DFT results

crystal, system, theory, molecular adsorption energy (negative if bound) [eV]
clean (110) surface of tungsten, "hexafluoroacetylacetone (enol) adsorbed, slab cell with a surface area of 1.13 nm²", r2SCAN+rVV10, -3.76